Simulation summary

Formula; Space group; Case; Method; Remark; Result
amorphous In-Zn-O with In:Zn = 1:1; -; "Zn atom (bonded to 4 O; 3.67 Å from the defect) at an O vacancy holding one H (charge -1; as H on metal; the missing O was bonded to 1 In and 2 Zn; nearest metals Zn at 1.8 Å, In at 2.4 Å, Zn at 2.4 Å, In at 3.4 Å and Zn at 3.7 Å)"; r2SCAN; "such values missed their lab check; a learned potential made the glass; it may ionize in a larger cell; metals trap two of the electrons, and in HSE06 such forms are almost never as stable as charge +1"; "quadrupole coupling C_Q of ⁶⁷Zn 17.1 MHz; field-gradient asymmetry η 0.60"
C_O + H near the interface of amorphous HfO2 on amorphous In2O3; -; 6.4 Å into the amorphous In2O3 from interface 1; r2SCAN; "one site in one model; includes a wider rearrangement of the stack; an unsure charge correction; its depth differs with its charge; not checked against measurements"; "binding energy (positive if bound) relative to a free H atom (Fermi level at the VBM of amorphous In2O3) 4.81 eV; binding energy (positive if bound) relative to a free H atom (Fermi level at mid-gap of amorphous In2O3) 4.25 eV; binding energy (positive if bound) relative to a free H atom (Fermi level at the CBM of amorphous In2O3) 3.68 eV"
Ti(CH3)Cl surface species on C54-TiSi2(131) with Si and Ti in the outermost layer (axis lengths a < b < c); -; -; rev-vdW-DF2; -; "net Bader charge on the adsorbate 0.09 e; work function change on adsorption (one adsorbate per 1.11 nm²) -0.19 eV; highest harmonic wavenumber of the adsorbate 2946 cm-1"
amorphous In-Zn-O with In:Zn = 5:1; -; "In atom (bonded to 5 O; 3.47 Å from the defect) at an O vacancy (charge 0; the missing O was bonded to 3 In and 1 Zn; nearest metals In at 2.0 Å, In at 2.2 Å, In at 2.5 Å, Zn at 3.3 Å and In at 3.5 Å)"; LAK on r2SCAN geometries; "such values missed their lab check, which had only other elements; a learned potential made the glass; it may ionize in a larger cell"; quadrupole coupling C_Q of ¹¹⁵In 277 MHz
amorphous phase of In-Ga-Zn-O with 3:2:1 cation stoichiometry; -; "Ga atom (bonded to 5 O; to 4 O without the defect; 3.95 Å from the defect) at an O vacancy holding one H (charge +1; as H on metal; the missing O was bonded to 3 In and 1 Ga; nearest metals In at 2.1 Å, In at 2.3 Å, In at 2.3 Å, Ga at 2.4 Å and Ga at 3.7 Å)"; r2SCAN; "not checked against measurements; a learned potential made the glass; without the cell's charged background, about 0.2 eV higher per unit of positive charge; with the core hole its sign may differ"; "initial-state Ga 1s binding-energy shift (relative to its element's mean in the defect-free film) -0.34 eV; initial-state Ga 1s binding-energy shift (relative to the same atom without the defect) -0.16 eV"
NbC; Fm-3m, #225; O hopping between interstitial positions, at rest O takes a site of C and pushes that atom out, under 1 bar each of H2O and H2, as if the solution stayed dilute and no compound formed; r2SCAN+rVV10 + harmonic transition-state theory on rescaled r2SCAN geometries and vibrations; "not checked against measurements; the defect's cell may have distorted, which slightly raises its energy; reaching this path from the most stable site may cost more"; "log10 of the permeability in atoms/(m s) (100 °C) -46.2; log10 of the permeability in atoms/(m s) (400 °C) -16.5; log10 of the permeability in atoms/(m s) (800 °C) -2.6"
interstitial N in the subsurface region of the Mo/Si-terminated tetragonal MoSi2(110) surface; -; 1.9 N atoms/nm², most stable site up to 2.15 Å deep; r2SCAN+rVV10 on rescaled rev-vdW-DF2 geometries; "the same calculation in rev-vdW-DF2 missed its lab check on pure metals; a host atom moved far off its site"; "absorption energy (N taken from gaseous NH3 minus 3/2 H2, negative if exothermic) 1.97 eV; energy relative to N on the surface 2.43 eV"
gaseous SnCl4(NH3); -; name: amminetetrachlorotin; binary-encounter-Bethe (BEB) theory on Hartree-Fock orbitals with an ωB97M-V threshold; this method missed its lab check; peak total electron-impact ionization cross section 18.3 Å²
Cd; P6_3/mmc, #194; (0001) surface, 17.4 Å slab, relaxed in the 1×1 cell, cut between atomic planes 2.90 Å apart, for the outermost Cd atom; r2SCAN; -; "outward displacement from the bulk site -0.02 Å; lateral displacement from the bulk site 0.00 Å; Bader charge 0.02 e; shortest Cd-Cd distance 2.96 Å"
one Y atom on substrate-free monolayer 1H-MoTe2 with an isolated O_Te point defect in the top Te sublayer; -; where it lands from above, in a periodic sheet of 63 atoms; r2SCAN+rVV10; -; "highest filled level relative to the vacuum (on the atom's side) -3.90 eV; lowest empty level relative to the vacuum (on the atom's side) -3.44 eV"
amorphous In-Ga oxide (In:Ga = 3:1); -; "O atom (neighbours Ga at 1.89 Å (which has 4 O), Ga at 1.97 Å (4 O), In at 2.23 Å (6 O), In at 2.43 Å (5 O); 3.97 Å from the defect) at an O vacancy (charge +2; the missing O was bonded to 2 In and 2 Ga; nearest metals Ga at 2.0 Å, Ga at 2.1 Å, In at 2.6 Å, In at 2.7 Å and In at 3.6 Å)"; LAK with a full core hole on r2SCAN geometries; "such values missed their lab check; a learned potential made the glass"; "shift of the onset of the O K-edge absorption (relative to the same atom without the defect) 0.28 eV; shift of the centroid of the O K-edge absorption (relative to the same atom without the defect) -0.22 eV"
amorphous In-Ga-Zn oxide (In:Ga:Zn = 1:4:1); -; O atom (bonded to 1 In and 2 Ga at 1.83 to 2.07 Å), defect-free, quenched sample 8; r2SCAN with semicore states; "such values missed their lab check; a learned potential made the glass"; quadrupole coupling C_Q of ¹⁷O 5.87 MHz
Ti2AlC; P6_3/mmc, #194; V_Al–Ar complex; r2SCAN; not checked against measurements; "log10 of the vacancies per host atom needed to trap half of the Ar (100 °C) -51.3; log10 of the vacancies per host atom needed to trap half of the Ar (400 °C) -29.0; log10 of the vacancies per host atom needed to trap half of the Ar (800 °C) -18.7"
4H-SiC; -; As at the Si position next to vanadium at the Si position, 4H polytype, charge +1, spin 1/2, on the hexagonal site of Si and the quasi-cubic site of Si, about Cs symmetry, nucleus: C with 3 Si at 1.87 Å and 1 V at 1.97 Å, 1.97 Å from the atom with the most spin; r2SCAN on HSE06 geometries; in a test radical the isotropic part was over 25% off the all-electron value; "isotropic ¹³C hyperfine coupling a -12.9 MHz; axial ¹³C hyperfine coupling b (A∥ = a + 2b) 1.51 MHz"
IrSi; Pnma; Ta migration by the interstitial mechanism, axes b < a < c; r2SCAN; -; "Bader charge of Ta (at the transition state) 1.60 e; magnetic moment of Ta (at the transition state) 0 μB; relaxation volume (at the transition state) 24.6 Å³; shortest Ta-Ir distance (at the transition state) 2.43 Å; shortest Ta-Si distance (at the transition state) 2.49 Å"
β-Ga2O3; C2/m; Mg on Ga's site next to Mg on Ga's site, charge +1, spin 3/2, on the Ga site with 6 O at a mean 2.00 Å and the Ga site with 6 O at a mean 2.00 Å, about C1 symmetry, nucleus: Mg with 6 O at 2.01 to 2.15 Å, part of the defect, 3.58 Å from the atom with the most spin; r2SCAN on HSE06 geometries; -; "quadrupole coupling eQVzz/h of ²⁵Mg -4.24 MHz; net spin on the atom (in its Voronoi cell) -0.004 electrons"
aqueous conversion of [Hf(C2H2O3)(H2O)6]²⁺ (dodecahedral, singlet, ligand bound by 1 alcohol O and 1 carboxyl O) to [Hf(C2H3O3)(OH)(H2O)5]²⁺ (dodecahedral, singlet, ligand bound by 1 alcohol OH and 1 carboxyl O, protonated at coordinated alcohol O); -; "balanced by liquid water; ligand, in any protonation state: glycolate"; ωB97M-V/SMD//B3LYP-D4 with no outer waters; not checked against measurements; standard Gibbs energy change at 25 °C 3.3 kJ/mol
α-cristobalite SiO2(101) surface with 4.9 single silanol groups per nm²; -; "C atom (in C6H19AlHfN3O2; bonded to 3 H and N; one of 6 alike) of the adsorbed product of the step Al-O-H* + Hf(NMe2)4 → Al-O-Hf(NMe2)3* + HNMe2 (earlier: AlMe3 monomer binds at O-H and loses Me as CH4, then H2O replaces the grafted group's Me with OH, releasing CH4 (twice)), coverage 0.61 per nm²"; HSE06 ΔSCF on r2SCAN+rVV10 geometries; "not checked against measurements; the product may have lower forms"; core-level C 1s binding-energy shift (relative to C bonded to 3 H and N in gaseous Hf(NMe2)4, a mean over 8 such atoms) -0.04 eV
amorphous phase of In-Ga-Zn-O with 1:3:6 cation stoichiometry; -; "Zn atom (bonded to 4 O; 3.46 Å from the defect) at an O vacancy holding one H (charge +1; as H on metal; the missing O was bonded to 2 Ga and 2 Zn; nearest metals Zn at 1.8 Å, Ga at 1.9 Å, Ga at 2.4 Å, Zn at 2.4 Å and Ga at 3.5 Å)"; HSE06 on r2SCAN geometries; "such values missed their lab check; a learned potential made the glass"; quadrupole coupling C_Q of ⁶⁷Zn -15.3 MHz
Y-substituted SrZrO3 perovskite (2 Y replacing Sr, 1 Sr vacancy, 8-f.u. cell); -; lowest arrangement found, stress-free, space group Pm, pseudocubic axes a ≤ b ≤ c, single domain at 0 K and fixed strain; r2SCAN+rVV10 with PBEsol's Born charges and ε∞; this method missed its lab check; "mean static permittivity 28.6; static permittivity along a 31.7; static permittivity along b 27.9; static permittivity along c 26.3"
non-crystalline HfSiO4; -; reaction Si-O + HBr → Si-Br + H-O of one molecule with one Si-O bond, at one 1.6 Å bond picked for a low transition state and for a low product, with the attacked Si bonded to 4 O, and the leaving O to 2 Si at an angle of 130° to the bond; PBE0-D3(BJ) on r2SCAN+rVV10 geometries; "barely checked against measurements; a learned potential made the glass; other bonds change too; probably about 0.2 eV too low, to judge by coupled cluster on molecules; the search is unsure in glasses with a metal; the highest of 2 saddles; includes the molecule's move from another atom, where it may react more easily; the attacked bond doesn't fully break; a higher saddle may lie on the way"; activation barrier (from the molecule's lowest state beside the bond) 0.18 eV
transition state of the gas-phase ligand exchange Ir(acac)(cod) + Al(CH3)3 → Ir(CH3)(cod) + Al(acac)(CH3)2; -; "singlet path, step 1 of 2; acac: acetylacetonate, cod: 1,5-cyclooctadiene"; ωB97X-D3(BJ); -; "magnitude of the imaginary frequency 56 cm-1; total Hirshfeld charge on the first reactant's atoms 0.31 e"
NH2/H-terminated AlN(10-10) (one NH2 on each surface Al, one H on each surface N); -; "band of the rock of NH2 bonded to Al (the lower in wavenumber of 2 such; 2 modes per cell) at the reacting site after the step N-H* + HfCl4 → N-HfCl3* + HCl, 0.9 nm² cell"; PBEsol; "not checked against measurements; the product may have lower forms; less sure, as it couples to atoms that were held; rough, from few k-points"; infrared intensity (per cell, summed over both in-plane directions) 590 km/mol
rutile GeO2; P42/mnm; N on O's site next to a vacancy of O, charge 0, spin 1/2, about C2v symmetry, nucleus: O with 3 Ge at 1.88 to 1.92 Å, 3.52 Å from the atom with the most spin, mean of 2 alike; HSE06; this charge is never the stable one; "principal ¹⁷O hyperfine value (smallest in size) -26.7 MHz; principal ¹⁷O hyperfine value (middle in size) -26.8 MHz; principal ¹⁷O hyperfine value (largest in size) -34.8 MHz; core-polarization part of the isotropic ¹⁷O hyperfine coupling 1.57 MHz"
clean Mo(110); -; "band of the symmetric stretch of H bonded to Mo and Si (mixed with the antisymmetric stretch of H bonded to Mo and Si; one mode per cell) at the reacting site after the step SiH3* → SiH2* + H* (earlier: SiH4 dissociates at its bond to H), 1.1 nm² cell"; r2SCAN+rVV10; "such values missed their lab check in r2SCAN+rVV10; the product may have lower forms"; "harmonic wavenumber 1568 cm-1; harmonic wavenumber with D in place of H 1114 cm-1"
non-crystalline GeS2; -; reaction S-S + H2O → S-OH + H-S of one molecule with one S-S bond, at one 2.05 Å bond picked for a low product, with the attacked S bonded to 2 S, and the leaving S to 1 S and 1 Ge at an angle of 98° to the bond, with the molecule beside it, before it reacts; r2SCAN+rVV10; a learned potential made the glass; "distance from the attacked S to the leaving S 2.05 Å; distance from the attacked S to the molecule's O 6.97 Å; distance from the molecule's O to the transferred H 0.97 Å; distance from the leaving S to the transferred H 9.26 Å"
gaseous AlCl(OMe); -; name: chloro(methoxo)aluminium; binary-encounter-Bethe (BEB) theory on G0W0 levels//ωB97X-D3(BJ); not checked against measurements; "electron-impact ionization rate coefficient (Maxwellian electrons, kT = 2 eV) 3.3e-16 m³/s; electron-impact ionization rate coefficient (Maxwellian electrons, kT = 3 eV) 2.6e-15 m³/s; electron-impact ionization rate coefficient (Maxwellian electrons, kT = 5 eV) 1.6e-14 m³/s; electron-impact ionization rate coefficient (Maxwellian electrons, kT = 10 eV) 8.2e-14 m³/s"
Ni adatom adsorbed above the outer Se atomic plane of free-standing monolayer Janus 2H-MoSSe; -; -; r2SCAN+rVV10 with spin–orbit coupling; such values missed their lab check; "transition level above valence band (+1/0) -0.14 eV; transition level below conduction band (+1/0) 1.73 eV; transition level relative to the vacuum level (+1/0) -5.95 eV"
Co(tmeda)(CH3)Cl(ads) + H(ads) → Co(tmeda)Cl(ads) + CH4(ads) on Co(0001); -; tmeda: tetramethylethylenediamine; harmonic transition-state theory on r2SCAN+rVV10//rev-vdW-DF2; "the same calculation in rev-vdW-DF2 missed its lab check on barriers; a pose with a barely broken bond is lower; the barrier may be far too high, as the path may not begin at the reactant's lowest pose; only an estimate, as no saddle converged; further bonds break past the saddle"; log10 of the backward rate constant in s⁻¹ (300 °C, per site at unit coverages) -5.5
wurtzite GaN; -; As_N-Mn_Ga, in its lowest form at each charge; r2SCAN; not checked against measurements; "lowest principal value of the elastic dipole (positive if it expands the crystal) (charge +1, Fermi level at the valence band top) 12.3 eV; middle principal value of the elastic dipole (positive if it expands the crystal) (charge +1, Fermi level at the valence band top) 18.8 eV; highest principal value of the elastic dipole (positive if it expands the crystal) (charge +1, Fermi level at the valence band top) 25.6 eV"
hydroxylated rutile SnO2(110) with terminal OH at 4.7 nm⁻² and bridging OH at 4.7 nm⁻²; -; reaction O-H* + Sn(OtBu)4 → O-Sn(OtBu)3* + tBuOH (first ligand exchange), 1.29 nm² cell; rev-vdW-DF2//r2SCAN+rVV10; "not checked against measurements; crowded by its periodic images; sensitive to the slab's thickness"; adsorption energy before reaction (negative if bound) -0.84 eV
nitridated SiO2 on Si0.75Ge0.25(110) strained to Si; -; "O atom (bonded to 2 Si at 1.60 to 1.66 Å with an angle of 157°; 3.1 Å from the defect's centre; 0.7 Å into the amorphous SiO2 from the interface) at a Si dangling bond (backed by two Si and one Ge) (charge -1; 0.3 Å into the Si0.75Ge0.25 from the interface) in a stack"; r2SCAN ΔSCF on HSE06 geometries; "atoms' shifts narrowly missed their lab check; one small model of the interface"; core-level O 1s binding-energy shift (relative to the same atom without the defect) -0.56 eV